Q: What does r²SCAN give for Ar in an interstitial position in cubic Ir (space group Fm-3m, cubic) (energetically preferred site, Ar with 4 neighboring Ir)?
A: The shortest argon-iridium distance is 2.11 Å and the distance from Ar to the nearest ideal Ir lattice site is 1.67 Å.